When Pt2Si [P-62m] is calculated with BEEF-vdW (remark: doubtful), the density of electronic states g(E) within roughly 0.4 eV on either side of the Fermi level is 0.243 states/eV per atom.
We ran HISS on a Hᵢ× center in trigonal Nb₂CN [P3m1] (32-atom cell) and found that its density of electronic states g(E) within roughly 0.4 eV on either side of the Fermi level is 0.278 states/eV per atom.